First-principles data

Q: What does transition-state theory on rev-vdW-DF2//r²SCAN+rVV10 (no better than guessing on published processes) give for the initial uptake of Mo(CO)6 after the inhibitor acetylacetone (enol) (100 Pa; a layer with a one-molecule gap in each cell wherever it stays) on bare Mo(110) versus amorphous Si3N4 with 4.3 NH2 and 4.3 NH per nm² (precursor at 10 Pa) (remark: this method missed its lab check on sticking probabilities; first steps on ideal surfaces, not a film's selectivity; one patch of a glass that a learned potential made; the slab has a lower form; this approach missed its lab check on selectivity; uptake on Mo(110) is rough)?
A: The log10 of the uptake rate ratio of Mo(110) to Si3N4 at 150 °C is 12.3, the log10 of the uptake rate ratio of Mo(110) to Si3N4 at 250 °C is 9.4 and the log10 of the uptake rate ratio of Mo(110) to Si3N4 at 350 °C is 7.5.